When K2MoSe4 (P21/m) is calculated with r2SCAN+rVV10, the D_calc is 3.80 g/cm^3, the energy above the convex hull of competing phases is 11 meV/atom and the cohesive energy is 3.61 eV per atom.
In the lab, K3BP2 (monoclinic) shows a density of 1.802 g/cm³ (single crystal, X-ray density). We ran r2SCAN+rVV10 on K3BP2 (Immm) and found that its D_calc is 1.82 g/cm^3, its energy above the convex hull of competing phases is 17 meV/atom and its cohesive energy is 3.22 eV per atom.
We ran r2SCAN on RaBa (Pm-3m) and found that its D_calc is 4.40 g/cm^3, its cohesive energy is 1.75 eV per atom and its total DOS at the Fermi energy is 1.10 per eV per atom.
We ran r2SCAN on Cd3CrSe4 (P-42m) and found that its D_calc is 5.31 g/cm^3, its cohesive energy is 2.76 eV per atom and its total DOS at the Fermi energy is 0.048 per eV per atom.
We ran r2SCAN on KScOF2 (P4/mmm) and found that its D_calc is 3.25 g/cm^3, its energy above the convex hull of competing phases is 111 meV/atom and its cohesive energy is 5.45 eV per atom.
When ScCu4Zn (F-43m) is calculated with PBE, the D_calc is 7.20 g/cm^3, the energy above the convex hull of competing phases is -34 meV/atom, the cohesive energy is 3.44 eV per atom and the total DOS at the Fermi energy is 0.51 per eV per atom.
We ran r2SCAN on RbNbO3 (C2/m) and found that its D_calc is 4.51 g/cm^3, its energy above the convex hull of competing phases is 15 meV/atom and its cohesive energy is 5.85 eV per atom.
We ran vdW-DF3-opt2 on Cs5Ag2Cl4 (I4/mmm) and found that its D_calc is 4.68 g/cm^3, its energy above the convex hull of competing phases is 38 meV/atom and its total DOS at the Fermi energy is 0.11 per eV per atom.
We ran r2SCAN on Zr3ReIn2 (P4/mmm) and found that its D_calc is 9.14 g/cm^3 and its total DOS at the Fermi energy is 0.447 per eV per atom.
When Heusler LuCu2In (Fm-3m) is calculated with r2SCAN, the D_calc is 10.12 g/cm^3, the energy above the convex hull of competing phases is 39 meV/atom, the cohesive energy is 3.98 eV per atom and the total DOS at the Fermi energy is 0.33 per eV per atom.
When LiAgCrO4 (I-4) (NM calculation) is calculated with r2SCAN, the D_calc is 3.94 g/cm^3 and the cohesive energy is 4.38 eV per atom.
We ran r2SCAN+rVV10 on BaSn2I6 (R-3m) and found that its D_calc is 4.77 g/cm^3, its energy above the convex hull of competing phases is 62 meV/atom and its cohesive energy is 2.97 eV per atom.